r²SCAN+rVV10 run on (01-11)-oriented trigonal ZnCu3Te4 surface (P3m1) finished: E_surf = 0.43 J/m^2
r2SCAN run on BeWN2 (R3m), (10-14) surface (remark: may be polar) finished: E_surf = 2.87 J/m^2
r2SCAN run on (1 -1 0)-oriented triclinic LiAgSn2F10·2H2O surface (P1) finished: E_surf = 0.21 J/m^2
r2SCAN run on (2 2 1)-oriented orthorhombic CaCl2 surface (Pbcn) finished: E_surf = 0.32 J/m^2
r²SCAN+rVV10 run on (1 0 0)-oriented orthorhombic GaSe surface (Pnnm) (remark: perhaps lowered by a distortion) finished: E_surf = 0.38 J/m^2
r2SCAN run on Zr6MnRu3Zn2O2 (R-3m), (10-11) surface finished: E_surf = 1.90 J/m^2
PBEsol run on BaNiSi2O6 (I4/mmm), (001) surface, no spin finished: E_surf = 0.57 J/m^2
r2SCAN run on (1 1 -3)-oriented monoclinic CoCuSe2 surface (Cm) finished: E_surf = 0.42 J/m^2
r²SCAN+rVV10 run on (1 1 0)-oriented tetragonal MoNbKO6 surface (P4bm) (remark: perhaps lowered by a distortion) finished: E_surf = 0.79 J/m^2
r2SCAN run on (1 0 2)-oriented tetragonal In7MgNa2 surface (P-4m2) finished: E_surf = 0.54 J/m^2
PBEsol run on (3 3 1)-oriented Heusler SnTiPd2 surface finished: E_surf = 1.51 J/m^2
r²SCAN+rVV10 run on (0001)-oriented rhombohedral InBi2NaSe4 surface (R-3m) (remark: may be polar) finished: E_surf = 0.70 J/m^2
r²SCAN+rVV10 run on (4 0 -1)-oriented monoclinic Co2MnO6H surface (Cm) finished: E_surf = 1.42 J/m^2
r2SCAN run on (1 1 2)-oriented tetragonal Co2FeLi surface (P4/mmm) finished: E_surf = 1.38 J/m^2
r2SCAN run on (3 1 0)-oriented orthorhombic Bi2Au3Cs3 surface (Cmcm) finished: E_surf = 0.19 J/m^2
r2SCAN run on (1 0 0)-oriented tetragonal Li2TaO4H surface (I-4) finished: E_surf = 0.59 J/m^2
r²SCAN+rVV10 run on WO3 (P31c), (10-10) surface finished: E_surf = 0.73 J/m^2
r2SCAN run on (1 1 0)-oriented chalcopyrite MgSiN2 surface (I-42d) finished: E_surf = 2.26 J/m^2
r²SCAN+U+rVV10 run on (1 1 2)-oriented tetragonal MnCs4Cl6 surface (P4/mnc) finished: E_surf = 0.29 J/m^2
r2SCAN run on (1 0 0)-oriented cubic Sn12Pd4Ba surface (Im-3) finished: E_surf = 0.74 J/m^2
r2SCAN run on (0 1 0)-oriented monoclinic ReTiCa2O6 surface (P2_1/c) finished: E_surf = 1.48 J/m^2
r2SCAN run on (1 1 1)-oriented cubic GaTiFe2 surface (Fm-3m) finished: E_surf = 1.91 J/m^2
r2SCAN run on (1 0 1)-oriented tetragonal SmPbNaO4 surface (P4_122) finished: E_surf = 0.86 J/m^2
r2SCAN run on (01-15)-oriented rhombohedral W3PtCaO12 surface (R-3) (remark: perhaps lowered by a distortion) finished: E_surf = 0.60 J/m^2